DFT results

According to transition-state theory on rev-vdW-DF2//r²SCAN+rVV10, MoF6 adsorbed on a full inhibitor layer of 3-hexyne (bound by hexyne → C6H9* + ½ H2; 3.4 per nm²), less one molecule per cell, on bare W(110) (1.48 nm² cell, gas at 10 Pa) (remark: not checked against measurements; with estimated vibrations) has a log₁₀ of the equilibrium fractional surface coverage of the undissociated molecule at 400 °C, reactions excluded of 0.0.

According to transition-state theory on optB88-vdW//r²SCAN+rVV10, bis(tert-butylimido)bis(dimethylamido)molybdenum adsorbed on a full inhibitor layer of bis(dimethylamino)dimethylsilane (bound by SiMe2(NMe2)2 → SiC4H12N* + C2H6N*; 1.1 per nm²), less one molecule per cell, on clean (100)-oriented TiN surface (supercell area 1.78 nm², p_gas = 10 Pa) (remark: not checked against measurements; with estimated vibrations) has a log₁₀ of the equilibrium fractional surface coverage of the undissociated molecule at 250 °C, reactions excluded of 0.0.